Computed values

r²SCAN + T-matrix and Boltzmann transport gives palladium on the carbon site (Pd_C) in 4H-SiC (polytype 4H, site C_h, defect charge q = 0, defect conc. 1E20/cm3, directional avg.) (remark: this method missed its lab check) a κ_L at 200 K of 202 W m-1 K-1, a κ_L at 400 K of 107 W m-1 K-1 and a κ_L at 600 K of 77.8 W m-1 K-1.
RPBE ΔSCF on r²SCAN+rVV10 geometries gives an O atom (in CO; bonded to C; one of 2 alike) of reacted Cr(CO)6 (split into C4CrO4 (on Ir), CO2 (with O from the slab, with no bond to the surface) and CO (on Ir)) on Ir(111) with a quarter monolayer of O adsorbed at fcc hollows in a (2×2) pattern (coverage = 0.98/nm2) (remark: its lab check passed, but had no case like this; other products may be lower) an E_B(O 1s) (E_F = 0, calibrated to one experimental line) of 531.85 eV.
r²SCAN + Landauer transport predicts that Ni at the Σ3 (111)[1-10] symmetric tilt grain boundary (coherent twin) in fcc Rh (substituting for Rh, 3.2 solute atoms per nm²) (remark: this method missed its lab check on pure metals' clean boundaries; what a magnetic solute adds depends strongly on the functional; the functionals differ on the solute's moment; may not be converged) has a spin-up resistance-area product of 0.447 fΩ m² and a specific resistance, ↓ spin channel only of 0.230 fΩ m².
r²SCAN+rVV10 predicts that Zn-W co-doped wurtzite GaN with 6.25% Zn and 2.08% W on the cation sites (stress-free, single Ga44Zn3WN48 special quasirandom structure, collective polarization reversal through the hexagonal-BN-like intermediate) has a transition-state cell volume normalized per cation site of 22.35 Å³, a c/a (TS) of 1.426 and a computed energy band gap (at the transition state) of 1.7 eV.
hybrid DFT (HSE06) gives an O vacancy with added N near the interface of HfO2/SiO2 on Si(001) (0.1 Å into the amorphous SiO2 from interface 1, the upper (001) face of Si against SiO2) (remark: one site in one model) a M_tot (spin) for charge state 0 of 1 μ_B, a shortest bond length of the N atom, to Si, charge state 0 of 1.723 Å, an IAO charge of the N atom, charge state 0 of -1.05 e and a largest atomic Hirshfeld spin population, on Si, charge state 0 of 0.44 μ_B.
rev-vdW-DF2 gives CH3 adsorbed on Si-terminated RhSi(011) (MnP type, axes b < a < c) carrying 12.6 preadsorbed Si per nm² (periodic surface cell of 1.58 square nanometres) (remark: the search may have missed a lower arrangement of the layer) an adsorbate net charge from Bader charge analysis of -0.62 e, a Δφ on adsorption of -0.14 eV and a top harmonic vibrational frequency of the adsorbed species of 3025 cm⁻¹.
DFT (r2SCAN) gives an In atom (bonded to 5 O; 2.88 Å from the defect) at an O vacancy holding one H (charge +1; as H on metal; the missing O was bonded to 3 In and 1 Zn; nearest metals Zn at 1.8 Å, In at 2.2 Å, In at 2.3 Å, In at 2.8 Å and In at 2.9 Å) in amorphous In-Zn oxide (In:Zn = 1:1) (remark: not checked against measurements; a learned potential made the glass; without the cell's charged background, about 0.2 eV higher per unit of positive charge; with the core hole its sign may differ) an initial-state In 1s core-level binding energy shift relative to the In average in the defect-free film of -0.11 eV and a ΔE_B(In 1s, initial state) with respect to the same site in the defect-free cell of 0.03 eV.
DFT (r2SCAN) gives a Zn atom (bonded to 4 O; 3.49 Å from the defect) at interstitial H (charge +1; as a hydroxyl; nearest metals Zn at 2.4 Å, Zn at 2.6 Å, Zn at 3.1 Å, Ga at 3.1 Å and Zn at 3.1 Å) in non-crystalline Ga-Zn oxide of metal composition Ga:Zn = 1:5 (remark: not checked against measurements; a learned potential made the glass; without the cell's charged background, about 0.2 eV higher per unit of positive charge; with the core hole its sign may differ) an initial-state Zn 1s core-level binding energy shift relative to the Zn average in the defect-free film of 0.03 eV and a ΔE_B(Zn 1s, initial state) with respect to the same site in the defect-free cell of 0.00 eV.